First-principles data

formula  symmetry  functional  remark  result
Si4GeC3  P-43m  optB86b-vdW  doubtful  near-Fermi-level density of states (DOS, window half-width ≈ 0.2 eV) 0.115 states/eV per atom
Mn2PI  R-3m  PBEsol  not the ground state  near-Fermi-level density of states (DOS, window half-width ≈ 0.2 eV) 0.717 states/eV per atom; mean Fermi velocity ⟨vF⟩ 2.460 10⁵ m/s; near-EF spin polarization -30.78 %; largest atomic spin magnetic moment 2.588 μB